Calculated properties

compound	symmetry	case	method	remark	result
TiWCu	P4/nmm	+3.6% biaxial strain in the (110) plane	r²SCAN	-	e-ph coupling constant 0.337; electronic mean free path at T = 300 K 7.779 nm
ordered Mg0.25Cd0.25Hg0.25Zn0.25Te	Pm	-	r²SCAN	-	V/N 33.2 Å³/atom
SrNiSiN	P4/nmm	-	DFT-LDA	doubtful: it includes the strain energy of another functional's geometry	heat of formation -0.98 eV/atom
La2Y2BiSb	Imma	-	r²SCAN	-	V/N 32.1 Å³/atom
ordered Cs1.5K0.5S	P-4m2	-	PBEsol0	-	calculated E_g^dir 3.522 eV
Ti4Mo3Pt	Pmmm	-	HSE	-	calculated energy band gap 0.00 eV
ordered Cs0.5Rb0.5PF4	C2	-	HSE	-	calculated energy band gap 5.95 eV
VTaN2	Pmma	-	PBEsol+DMFT	-	highest long-lived on-site d-electron moment in the paramagnetic (PM) phase 0.226 μB; largest instantaneous d-shell magnetic moment 1.738 μB; effective mass enhancement 1.284
ordered In0.5Ga2.5BSb4	R3m	-3% uniaxial strain along [11-20], other dimensions held	r²SCAN	without LO-TO splitting	maximum zone-center phonon frequency (no LO-TO splitting) 552 1/cm
Ba2SH2	P-3m1	at 6 GPa	MN15-L	-	calculated E_g^dir 1.801 eV
Al2CuAg	Pmm2	-	r²SCAN	-	V/N 14.7 Å³/atom
Ga2In2Ba	I4/mmm	at 4 GPa	r²SCAN	without LO-TO splitting	maximum zone-center phonon frequency (no LO-TO splitting) 236 1/cm
BaSbAsO6	P312	-	TPSS	-	heat of formation -1.88 eV/atom
Ca2GeP2	Cmc2_1	-	PET-MAD-S 1.6 (machine-learned potential)	-	V/N 22.5 Å³/atom
ScCuBaSe3	P2_1/m	-	GGA-PBEsol	-	V/N 24.1 Å³/atom
Sc2GaN3	P-3m1	-0.5% biaxial strain in the (0001) plane	r²SCAN	-	perpendicular strain ε_⊥ along the (0001) normal 0.221 %